DFT results

We ran HSE06 on Hf16O48RuZn15 (space group #1) and found that its ΔH_f is -2.7 eV atom⁻¹. When ZrPtGe (space group Pnma) is calculated with r2SCAN, the ΔH_f is -1.1 eV atom⁻¹. When half-Heusler RuSbTa is calculated with HSE06, the ΔH_f is -0.6 eV atom⁻¹. When CaLaBiO2F4 (space group I4mm) is calculated with PBE0, the ΔH_f is -3.3 eV atom⁻¹. We ran r2SCAN on As2O12PbSc2Sr3 (space group #224) and found that its ΔH_f is -2.7 eV atom⁻¹. We ran r2SCAN+rVV10 on MgZnBeTe3 (space group P31) and found that its ΔH_f is -0.6 eV atom⁻¹. We ran r2SCAN on AlC3Cr2Ti2 MAX phase and found that its ΔH_f is -0.6 eV atom⁻¹. We ran r2SCAN+rVV10 on PbSb2O6-type O6Sb2Sr (space group #162) and found that its ΔH_f is -2.1 eV atom⁻¹. We ran r2SCAN on Mo3N10Si2Ta2Ti2 (space group #160) and found that its ΔH_f is -1.1 eV atom⁻¹. We ran HSEsol on Cd3Mg45N32 (space group #146) and found that its ΔH_f is -0.8 eV atom⁻¹. When Ac2O3 (space group #164) is calculated with r2SCAN+rVV10, the ΔH_f is -3.7 eV atom⁻¹. We ran r2SCAN+U on GaO3V (space group #194) and found that its ΔH_f is -2.3 eV atom⁻¹. We ran rev-vdW-DF2 on SbSn2 (space group #166) and found that its ΔH_f is 0.0 eV atom⁻¹. We ran r2SCAN on SiVZr (space group #129) and found that its ΔH_f is -0.8 eV atom⁻¹. We ran r2SCAN on Fe4InMn2ScSn5 (space group #38) and found that its ΔH_f is -0.1 eV atom⁻¹. When BaB5C2N2H3 (space group #36) is calculated with HSE06, the ΔH_f is -0.6 eV atom⁻¹. When Ba3ZnO4 (space group R-3c) is calculated with r2SCAN, the ΔH_f is -2.5 eV atom⁻¹. We ran r2SCAN on HoPd2Si (space group #62) and found that its ΔH_f is -1.0 eV atom⁻¹. When AgB2O6V (space group #36) is calculated with r2SCAN, the ΔH_f is -2.1 eV atom⁻¹. When Al2Te4Zn (space group #121) is calculated with r2SCAN, the ΔH_f is -0.6 eV atom⁻¹. We ran r2SCAN+U on Fe4O11Sr4 (space group #65) and found that its ΔH_f is -2.3 eV atom⁻¹. We ran r2SCAN on KCuZrS3 (space group Cmcm) and found that its ΔH_f is -1.5 eV atom⁻¹. We ran r2SCAN on CuO4Tc (space group #152) and found that its ΔH_f is -1.3 eV atom⁻¹. When GeOsS (space group #14) is calculated with r2SCAN+rVV10, the ΔH_f is -0.2 eV atom⁻¹.